[r²SCAN] substitutional H on an O site in amorphous gallium tin oxide (Ga/Sn = 1/1), charge state 0, H bonded to two Sn atoms (1.83 and 1.85 Å), closest O 2.55 Å away from H (remark: a learned potential made the glass): q_Bader(H) = -0.44 e
[r²SCAN] NbSi2 (P6222), interstitial H, most stable site, H next to 2 Si and 2 Nb: net Bader charge of hydrogen = -0.60 e, V_Bader(H) = 4.2 Å3
[r²SCAN] tetragonal Nb4N3 (#139), point defect H_i, energetically preferred site, H with 6 neighboring Nb: net Bader charge of hydrogen = -0.68 e, V_Bader(H) = 4.7 Å3
[r²SCAN] Ti5Si3 (P63/mcm), interstitial H, most stable site, H next to 6 Ti: net Bader charge of hydrogen = -0.68 e, V_Bader(H) = 7.2 Å3
[r²SCAN] interstitial H in amorphous In-Hf oxide (In:Hf = 5:1), charge 0, with H bonded to In at 2.10 Å, and 1.89 Å from the nearest O (remark: a learned potential made the glass): q_Bader(H) = -0.06 e
[r²SCAN (VASP)] SiC (P63mc), interstitial H at the double Shockley stacking fault (6,2) on (0001), 4H polytype, Zhdanov numbers counted towards the Si face, charge +1 (remark: a relaxation didn't converge): Bader charge of H at the lowest-energy site near the middle of the fault = 0.0 e, minimum H–C separation, lowest-energy site near the fault center = 1.114 Å
[r²SCAN] NbB2 (P6/mmm), H migration by the interstitial mechanism, at the highest saddle for diffusion within the (001) plane, H next to 2 B (remark: the real crystal is probably full of vacancies, unlike this ideal one): net Bader charge of hydrogen = -0.59 e, V_Bader(H) = 3.2 Å3
[r²SCAN] Si3N4 (P63/m), cleavage through a sheet of interstitial H in the (10-10) plane, β-Si3N4-type structure, 4.53 H per nm² or 1 per primitive cell of the plane, neutral cell, cut between atomic planes 1.24 Å apart, with Si outermost on both sides, with H in the crystal before cleaving: net Bader charge of hydrogen = -0.04 e, shortest hydrogen-nitrogen distance = 2.439 Å, μ(H) = 0.37 μ_B, out-of-plane expansion at the sheet = 0.02 Å